DFT results

crystal; symmetry; case; theory; calculated band gap [eV]
SnSiO4; Pmn21; (100) surface, 8.9 Å film; HSE06@PBE; 2.23
ordered Ta₁.₅Nb₀.₅O₅; Pm, monoclinic; -; GGA-PBE; 2.80